According to r2SCAN, Cs$_{3}$CuCd$_{2}$F$_{9}$ (space group C2/m, No. 12) has a volume of 16.8 A^3/atom.

According to r2SCAN, YNbN$_{2}$ (space group Pnma, No. 62) has a volume of 12.6 A^3/atom.

According to r2SCAN, Hf$_{2}$VFe$_{3}$ (space group R$\bar{3}$m, No. 166) has a volume of 14.9 A^3/atom.

At the r2SCAN level, Lu$_{15}$ZrO$_{24}$ (space group C2, No. 5) shows a volume of 13.9 A^3/atom.